DFT results

Compound, Symmetry, Case, Method, Remark, Result
Ba₃OS₂, P3̄m1, -, PBEsol, -, elastic constant C13 37.68 GPa; elastic constant C33 82.98 GPa; elastic constant C44 34.45 GPa; Poisson's ratio (Hill average) 0.307; longitudinal speed of sound in a polycrystal 4.109 km/s; transverse speed of sound in a polycrystal 2.168 km/s
VGaO₄, I4̄, -, SCAN, doubtful: it includes the strain energy of another functional's geometry, formation energy -2.32 eV per atom
Mg₃HgSeTe₃, P3m1, -, PET-OMat-S (machine-learned potential), -, lowest optical phonon at the zone centre (negative if imaginary) 22.37 cm⁻¹
Co₃Fe₂Si, P3̄m1, -, TM, -, density of states within about 0.2 eV of the Fermi level 0.665 states/eV per atom; spin polarisation near the Fermi level -48.59 %; largest spin moment on one atom 2.823 μB
Zr₆C₅, C2/m, with the lattice vectors of Ti₆C₅, r2SCAN, -, density of states within about 0.4 eV of the Fermi level 0.217 states/eV per atom
CdHg3Se3Te, R3m, -, HISS, -, computed smallest direct gap 0.538 eV
CrMo₂NbO₆, R3, -, r2SCAN+rVV10, doubtful, density of states within about 0.2 eV of the Fermi level 0.174 states/eV per atom; spin polarisation near the Fermi level -99.36 %; largest spin moment on one atom 2.326 μB
BSe, R3̄m, -0.8% (0001) biaxial strain, LDA, doubtful: the cell may not be fully relaxed, computed band gap 1.70 eV
V2Pt3Zn, P4/mmm, -, r2SCAN, -, volume 14.1 Å³ per atom
VW2CN2, Amm2, -, PBEsol, -, lowest optical phonon at the zone centre (negative if imaginary) 139.2 cm⁻¹; electron-phonon coupling constant λ 0.348; electrons' mean free path at 300 K 8.230 nm
ordered Rb₀.₈Li₀.₂I, R3̄m, -, PBEsol, -, elastic constant C33 21.30 GPa; elastic constant C44 9.97 GPa; Poisson's ratio (Hill average) 0.356; longitudinal speed of sound in a polycrystal 2.182 km/s; transverse speed of sound in a polycrystal 1.032 km/s; elastic Debye temperature 98.48 K
BaB₂PbO₆, R3̄, +2% (101̄0) biaxial strain, DD-r2SCANH, -, computed smallest direct gap 5.277 eV
AgGeSeS2, C2/m, -, r2SCAN+SOC, doubtful: it includes the strain energy of another functional's geometry, formation energy -0.22 eV per atom
CuNiRu, P4mm, with the lattice vectors of CoNiCu, PBEsol, without LO-TO splitting, highest zone-center phonon 347 cm⁻¹
SrNaSb, F4̄3m, with the lattice vectors of NaSrAs, r2SCAN, -, computed smallest direct gap 1.939 eV
SO₂Cl₂, Fdd2, at 4 GPa, HSE06+D3, doubtful: it relaxed to a cell whose proportions differ from the given one's by over 8%, computed band gap 5.89 eV
CuSc₃O, Pm3̄m, -, PBEsol, without LO-TO splitting, highest zone-center phonon 516 cm⁻¹
RuPtW, P4/nmm, -, HSE06, -, density of states within about 0.2 eV of the Fermi level 0.456 states/eV per atom
Al₃P₂As, Cm, -, PBEsol, -, bulk modulus 82 GPa
SnRhSr, P4/nmm, -, HSE06, -, bulk modulus 53 GPa
WAlCN, P3m1, -, PBEsol, -, lowest optical phonon at the zone centre (negative if imaginary) 141.4 cm⁻¹
Mg₃LiTlO₄, Cm, -, r2SCAN, -, formation energy -2.26 eV per atom
CuAuCa₂, P4/mmm, -, PBEsol, without LO-TO splitting, highest zone-center phonon 205 cm⁻¹
Ga₄SrO₇, C2/c, "under uniaxial strain of +1.6% in the [001] direction, other dimensions fixed", PBEsol, -, lowest optical phonon at the zone centre (negative if imaginary) 73.27 cm⁻¹